Calculated properties

1. Mg2GeSe4 (#121), neutral vacancy on the Mg sublattice (V_Mg), 35-atom cell: r2SCAN average outward breathing displacement of the defect's nearest neighbours -0.201 angstrom, maximum atomic displacement in the host lattice 0.223 angstrom
2. ZrSnS2Se2 (Pmn21), sheet, 1 layer: LDA calculated band-gap energy 0.19 eV
3. La4SbSe2S (#74): PET-OMat-S (machine-learned potential) (remark: without LO-TO splitting) maximum zone-center phonon frequency (no LO-TO splitting) 211 cm⁻¹
4. Cs3RbAg2Bi2 (#6), K replacing Cs (K_Cs) (site 1 of 3), 16.7% K: PBEsol calculated largest gap near EF 0.841 eV, calculated HOMO-LUMO energy gap ΔEHL 0.841 eV
5. Y2Rh2Au (P4/mbm): r2SCAN E_f -0.85 eV atom⁻¹
6. YAlO3 (yttrium orthoaluminate) (#167): HSE06 calculated largest gap near EF 6.818 eV, calculated HOMO-LUMO energy gap ΔEHL 6.818 eV
7. Rb4PbBr6 (R-3c), Ga substituting for Pb, 1 in 4: SevenNet-l3i5+D3(BJ) (machine-learned potential) substitution energy 0.77 eV
8. Sn3Ge5Se2Te6 (Cm), neutral Se vacancy (next to 3 Ge and 3 Sn), 48-atom cell: HSE06 calculated HOMO-LUMO energy gap ΔEHL 0.198 eV
9. LaMnFeSi2 (#119), neutral Fe antisite on the Si site (Fe_Si), 25-atom cell, from the pure elements: HSE06 (remark: doubtful: it includes the strain energy of another functional's geometry) defect formation energy 2.12 eV
10. Pt3TeS3Se2 (P3m1), neutral F interstitial, 36-atom cell, from the pure elements: HSE06+D3(BJ) (remark: doubtful: it includes the strain energy of another functional's geometry) defect formation energy -1.40 eV
11. Sr2PdIn2 (#12): PET-MAD-S 1.6 (machine-learned potential) E_f -0.63 eV atom⁻¹
12. Sr5SSe4 (I4/mmm), neutral Se vacancy (site 1 of 2), 30-atom cell: GW (G₀W₀@r²SCAN) calculated largest gap near EF 1.639 eV, calculated HOMO-LUMO energy gap ΔEHL 1.325 eV